DFT results

Compound & System & Functional & Remark & Quadrupole coupling C_Q of ¹⁷O [MHz] \\
\hline
amorphous InGaZnO$_{4}$ & O atom (bonded to 1 In and 2 Ga; 3.54 Å from the defect) at interstitial H (charge +1; as a hydroxyl; nearest metals Zn at 2.5 Å, Ga at 2.5 Å, In at 2.6 Å, In at 3.4 Å and In at 3.4 Å) & HSE06 on r²SCAN geometries & such values missed their lab check; a learned potential made the glass & -3.85 \\